DFT results

formula	space group	system	theory	mobility of holes at 300 K by AMSET [cm²/(V s)]	Seebeck coefficient with 10¹⁹ holes per cm³ at 300 K by AMSET [μV/K]	peak power factor with holes at 300 K by AMSET [μW/(cm K²)]
Cd<sub>3</sub>I<sub>5</sub>	C2/m	temperature: 300, carriers: holes, doping: 19	AMSET in r2SCAN with spin-orbit coupling	0.0	463	1.0